Within GGA-PBEsol, a Sb dopant on a Sn site ($\mathrm{Sb_{Sn}}$) (next to 5 S and 1 Se) in a sheet of S3 Se1 Sn2 (1 in 12) is found to have an a of 3.697 Å, a cell parameter along the b axis of 12.75 Å, a distance between the outermost atomic planes of 3.307 Å, an avg. dopant–NN distance (6 neighbors) of 2.639 Å and a relative change in area per atom of 0.231 %.

Within GGA-PBEsol, the (100) surface of In3GaTe2Se2 (C2) (8.2 Å film) is found to have an electron affinity of 4.51 eV.

Within rev-vdW-DF2, a two-dimensional structure of Bi1 Br2 Cr1 S2 (Pmm2) (1 layer) (remark: doubtful) is found to have a workfunction of 6.12 eV.

A sheet of C (Fmmm) (3 layers) was studied in optB88-vdW, where its cleavage energy E$_{cl}$ equals 0.49 J/m^2.

Within WC, the (010) surface of Ga5P4As (Cm) (5.9 Å film) is found to have an electron affinity of 4.94 eV.

A neutral H interstitial in L12 CoNi3 (Pm-3m) (32-atom cell) was studied in r²SCAN, where its maximum host-atom displacement Δr$_{max}$ equals 0.045 Å.

Within PET-MAD-S 1.6 (machine-learned potential), a (11$\bar{2}$0) slab of GaAlN$_2$ (gallium aluminum nitride) (P3m1) (6.3 Å film) is found to have a surface energy γ of 2.16 J/m^2.

Cd1 Se1 Sn1 Te1(11$\bar{2}$0) (R3m) (6.5 Å film) was studied in GGA-PBE, where its ⟨d$_{NN}$⟩ equals 2.758 Å, its extent of the slab's atomic coordinates along the surface normal equals 5.405 Å and its minimum distance between any two atoms equals 2.667 Å.

Within DFT-LDA, a two-dimensional structure of InGaSe$_2$ (indium gallium selenide) (P3m1) (2 layers) (remark: doubtful) is found to have an IP of 5.90 eV.

Within GGA-PBEsol, neutral antisite Ag on the Rb sublattice ($\mathrm{Ag_{Rb}}$) (site 2 of 2) in Rb$_4$AgFeF$_8$ (rubidium silver iron fluoride) (C2/m) (28-atom cell) (remark: not the ground state; doubtful: the moment doesn't fit the electron count, so bands are partly filled on this k-mesh) is found to have a theoretical E$_{gap}$ (HOMO-LUMO) of 0.000 eV.

As3 Ga1 In4 Sb2 (Cm) was studied in GGA-PBEsol, where its average volume per atom equals 29.5 Å³/atom.

A Pb dopant on an In site ($\mathrm{Pb_{In}}$) (next to 4 As and 2 P) in As1 In3 P2 (I4/mmm) (16.7% Pb) was studied in r²SCAN, where its near-Fermi-level density of states (DOS, window half-width ≈ 0.4 eV) equals 0.457 states/eV per atom.